We ran DFT-PBE on Cs4BiNbCl12 (space group R-3m, rhombohedral) and found that its E_f is -1.64 eV atom⁻¹.
We ran MACE-MPA-0 (machine-learned potential) on K2FeCoSe4 (space group C2, monoclinic) ((001) biaxial strain, ε = +1.2%) and found that its V/N is 27.3 Å3/atom.